Simulation summary

At the GGA-PBEsol level, trigonal Ge₂MgS₂Te (space group P3m1, trigonal) shows an elastic modulus C13 of 31.01 GPa, an elastic modulus C33 of 69.85 GPa, an elastic modulus C44 of 19.49 GPa, a Poisson's ratio νH in the Hill approximation of 0.284, an isotropic aggregate VP of 4.311 km s⁻¹ and a polycrystalline shear wave velocity of 2.368 km s⁻¹. At the N12 level, tetragonal Cs₂CaCdSb₂ (space group P4̄m2, tetragonal) shows an elastic modulus C13 of 9.21 GPa, an elastic modulus C33 of 19.08 GPa, an elastic modulus C44 of 6.76 GPa, a Poisson's ratio νH in the Hill approximation of 0.238, an isotropic aggregate VP of 2.478 km s⁻¹ and a polycrystalline shear wave velocity of 1.452 km s⁻¹. According to GGA-PBEsol, tetragonal TaCu₂Al (space group P4/mmm, tetragonal) has an elastic modulus C13 of 140.8 GPa, an elastic modulus C33 of 220.8 GPa, an elastic modulus C44 of 92.34 GPa, a free-carrier plasma energy averaged over all directions of 4.531 eV, a Drude ħω_p (ab-plane component) of 4.288 eV and a c-axis Drude plasma frequency of 4.981 eV. At the GGA-PBEsol level, tetragonal CsKPdH₂ (space group I4mm, tetragonal) shows an elastic modulus C13 of 10.24 GPa, an elastic modulus C33 of 16.18 GPa, an elastic modulus C44 of 3.09 GPa, a Poisson's ratio νH in the Hill approximation of 0.324, an isotropic aggregate VP of 2.375 km s⁻¹ and a polycrystalline shear wave velocity of 1.211 km s⁻¹. According to GGA-PBEsol, Na2AlGaTe4 (space group I-42m) has an elastic modulus C13 of 10.81 GPa, an elastic modulus C33 of 76.24 GPa, an elastic modulus C44 of 12.16 GPa and a Poisson's ratio νH in the Hill approximation of 0.330. At the GGA-PBEsol level, tetragonal ZrCuAg₂ (space group I4/mmm, tetragonal) shows an elastic modulus C13 of 121.9 GPa, an elastic modulus C33 of 154.9 GPa, an elastic modulus C44 of 58.73 GPa, a free-carrier plasma energy averaged over all directions of 4.252 eV, a Drude ħω_p (ab-plane component) of 4.707 eV and a c-axis Drude plasma frequency of 3.150 eV. At the GGA-PBEsol level, Co6ZnGaPb4 (space group P6/mmm) shows an elastic modulus C13 of 72.16 GPa, an elastic modulus C33 of 194.7 GPa, an elastic modulus C44 of 51.66 GPa, a largest on-site spin moment of 0.877 Bohr magnetons and a Poisson's ratio νH in the Hill approximation of 0.394. According to GGA-PBEsol, tetragonal Li₂Be₂PAs (space group P4mm, tetragonal) has an elastic modulus C13 of 22.91 GPa, an elastic modulus C33 of 107.9 GPa, an elastic modulus C44 of 39.21 GPa, a Poisson's ratio νH in the Hill approximation of 0.225, an isotropic aggregate VP of 6.356 km s⁻¹ and a polycrystalline shear wave velocity of 3.786 km s⁻¹. At the GGA-PBEsol level, hexagonal LiVTe₂ (space group P6₃/mmc, hexagonal) shows an elastic modulus C13 of 31.05 GPa, an elastic modulus C33 of 78.77 GPa, an elastic modulus C44 of 33.28 GPa, a Poisson's ratio νH in the Hill approximation of 0.232, an isotropic aggregate VP of 4.009 km s⁻¹ and a polycrystalline shear wave velocity of 2.369 km s⁻¹. At the rVV10 level, trigonal HfZrPtS₆ (space group P3m1, trigonal) shows an elastic modulus C13 of 15.30 GPa, an elastic modulus C33 of 41.69 GPa, an elastic modulus C44 of 12.94 GPa and a Poisson's ratio νH in the Hill approximation of 0.236. At the GGA-PBEsol level, Mg2BeHgS4 (space group R3m) shows an elastic modulus C13 of 45.73 GPa, an elastic modulus C33 of 125.0 GPa, an elastic modulus C44 of 15.09 GPa, a Poisson's ratio νH in the Hill approximation of 0.368, an isotropic aggregate VP of 4.788 km s⁻¹ and a polycrystalline shear wave velocity of 2.186 km s⁻¹. At the GGA-PBEsol level, Zr2TiCu (space group P4/mmm) shows an elastic modulus C13 of 102.2 GPa, an elastic modulus C33 of 153.6 GPa, an elastic modulus C44 of 67.83 GPa, a Poisson's ratio νH in the Hill approximation of 0.324, an isotropic aggregate VP of 5.164 km s⁻¹ and a polycrystalline shear wave velocity of 2.634 km s⁻¹. At the BEEF-vdW level, rhombohedral RbAlSe₂ (space group R3̄m, rhombohedral) shows an elastic modulus C13 of 18.74 GPa, an elastic modulus C33 of 83.14 GPa, an elastic modulus C44 of 22.16 GPa, a Poisson's ratio νH in the Hill approximation of 0.265, an isotropic aggregate VP of 4.056 km s⁻¹ and a polycrystalline shear wave velocity of 2.293 km s⁻¹. According to HSE06, tetragonal Ca₅Sb₂OTe (space group P4/mmm, tetragonal) has an elastic modulus C13 of 24.14 GPa, an elastic modulus C33 of 89.08 GPa, an elastic modulus C44 of 24.11 GPa, a Poisson's ratio νH in the Hill approximation of 0.233, an isotropic aggregate VP of 4.744 km s⁻¹ and a polycrystalline shear wave velocity of 2.799 km s⁻¹. According to GGA-PBEsol, tetragonal In₂Al₅P₇ (space group I4̄m2, tetragonal) has an elastic modulus C13 of 62.59 GPa, an elastic modulus C33 of 115.0 GPa, an elastic modulus C44 of 53.22 GPa, a Poisson's ratio νH in the Hill approximation of 0.283, a Vickers hardness predicted by an empirical model of 6.193 GPa and an isotropic aggregate VP of 6.542 km s⁻¹. According to r²SCAN, rhombohedral YInSe₂ (space group R3̄m, rhombohedral) has an elastic modulus C13 of 25.46 GPa, an elastic modulus C33 of 73.17 GPa, an elastic modulus C44 of 23.42 GPa, a Poisson's ratio νH in the Hill approximation of 0.256, an isotropic aggregate VP of 3.721 km s⁻¹ and a polycrystalline shear wave velocity of 2.131 km s⁻¹. According to HSE06, tetragonal HfNb₂Al (space group P4/mmm, tetragonal) has an elastic modulus C13 of 86.00 GPa, an elastic modulus C33 of 228.2 GPa, an elastic modulus C44 of 79.67 GPa and a Poisson's ratio νH in the Hill approximation of 0.270. At the GGA-PBEsol level, tetragonal SrZrNi₂ (space group P4/mmm, tetragonal) shows an elastic modulus C13 of 36.37 GPa, an elastic modulus C33 of 144.0 GPa, an elastic modulus C44 of 23.39 GPa, a Poisson's ratio νH in the Hill approximation of 0.293, an isotropic aggregate VP of 4.379 km s⁻¹ and a polycrystalline shear wave velocity of 2.368 km s⁻¹. According to GGA-PBEsol, LaYSiSe (space group R3m) has an elastic modulus C13 of 51.92 GPa, an elastic modulus C33 of 107.1 GPa, an elastic modulus C44 of 58.32 GPa, a free-carrier plasma energy averaged over all directions of 1.988 eV, a Drude ħω_p (ab-plane component) of 2.158 eV and a c-axis Drude plasma frequency of 1.594 eV. At the HSE06 level, GaB3As3Bi (space group P3m1) shows an elastic modulus C13 of 29.92 GPa, an elastic modulus C33 of 274.3 GPa, an elastic modulus C44 of 68.26 GPa, a Poisson's ratio νH in the Hill approximation of 0.179, an isotropic aggregate VP of 5.764 km s⁻¹ and a polycrystalline shear wave velocity of 3.606 km s⁻¹. According to SG4, trigonal TlIrTe₂ (space group P3̄m1, trigonal) has an elastic modulus C13 of 36.84 GPa, an elastic modulus C33 of 71.90 GPa, an elastic modulus C44 of 22.23 GPa, a Poisson's ratio νH in the Hill approximation of 0.319, an isotropic aggregate VP of 2.937 km s⁻¹ and a polycrystalline shear wave velocity of 1.515 km s⁻¹. According to GGA-PBEsol, tetragonal TaTiZnGa (space group I4̄m2, tetragonal) has an elastic modulus C13 of 126.7 GPa, an elastic modulus C33 of 196.2 GPa, an elastic modulus C44 of 125.7 GPa, a free-carrier plasma energy averaged over all directions of 4.672 eV, a Drude ħω_p (ab-plane component) of 5.226 eV and a c-axis Drude plasma frequency of 3.296 eV. At the GGA-PBEsol level, trigonal NaKTa₂S₄ (space group P3̄m1, trigonal) shows an elastic modulus C13 of 39.65 GPa, an elastic modulus C33 of 155.9 GPa, an elastic modulus C44 of 45.64 GPa, a Poisson's ratio νH in the Hill approximation of 0.235, an isotropic aggregate VP of 5.001 km s⁻¹ and a polycrystalline shear wave velocity of 2.942 km s⁻¹. At the GGA-PBEsol level, tetragonal AgInAt₄ (space group I4̄, tetragonal) shows an elastic modulus C13 of 8.05 GPa, an elastic modulus C33 of 14.84 GPa, an elastic modulus C44 of 7.47 GPa, a Poisson's ratio νH in the Hill approximation of 0.268, an isotropic aggregate VP of 1.489 km s⁻¹ and a polycrystalline shear wave velocity of 0.838 km s⁻¹.